Calculated properties

With r²SCAN, we obtain for Al4BaNi (space group Cmcm, no. 63) a modulus of rigidity (G) of 48.3 GPa, a modulus of elasticity of 114 GPa, a Poisson's ratio of 0.18, a ρ_calc of 4.17 g/cm3, a bulk modulus of 58.0 GPa and an elastic anisotropy index Aᵁ of 0.29.
With r2SCAN+rVV10, we obtain for InPSe2S2 (space group P1) a modulus of rigidity (G) of 13.4 GPa, a modulus of elasticity of 34.1 GPa, a Poisson's ratio of 0.27, a ρ_calc of 3.93 g/cm3, a bulk modulus of 24.4 GPa and an elastic anisotropy index Aᵁ of 2.3.
With r2SCAN+rVV10, we obtain for Cl5RbSn2 (space group I4/mcm, no. 140) a modulus of rigidity (G) of 11.1 GPa, a modulus of elasticity of 27.4 GPa, a Poisson's ratio of 0.23, a ρ_calc of 3.70 g/cm3, a bulk modulus of 16.6 GPa and an elastic anisotropy index Aᵁ of 0.31.
Calculations on Pt2Y2Zn (space group Immm, no. 71) with r²SCAN yield a modulus of rigidity (G) of 40.5 GPa, a modulus of elasticity of 109 GPa, a Poisson's ratio of 0.35, a ρ_calc of 10.2 g/cm3, a bulk modulus of 118 GPa and an elastic anisotropy index Aᵁ of 0.72.
Calculations on Ir2Mg3RhSn3 (space group P-62m, no. 189) with r²SCAN yield a modulus of rigidity (G) of 47.5 GPa, a modulus of elasticity of 126 GPa, a Poisson's ratio of 0.32, a ρ_calc of 9.44 g/cm3, a bulk modulus of 109 GPa and an elastic anisotropy index Aᵁ of 0.79.
With r2SCAN+rVV10, we obtain for C18H10N4O4Zn (space group P-1, no. 2) a modulus of rigidity (G) of 6.6 GPa, a modulus of elasticity of 18.0 GPa, a Poisson's ratio of 0.37, a ρ_calc of 1.86 g/cm3, a bulk modulus of 20.3 GPa and an elastic anisotropy index Aᵁ of 11.
Calculations on CuK2Se4V (space group Fddd, no. 70) with r2SCAN+rVV10 yield a modulus of rigidity (G) of 11.4 GPa, a modulus of elasticity of 29.5 GPa, a Poisson's ratio of 0.30, a ρ_calc of 3.95 g/cm3, a bulk modulus of 22.7 GPa and an elastic anisotropy index Aᵁ of 1.8.
With r²SCAN, we obtain for GaMn8Ti3 (space group Cm, no. 8) a modulus of rigidity (G) of 75.4 GPa, a modulus of elasticity of 167 GPa, a Poisson's ratio of 0.11, a ρ_calc of 6.42 g/cm3, a bulk modulus of 71.3 GPa and an elastic anisotropy index Aᵁ of 0.10.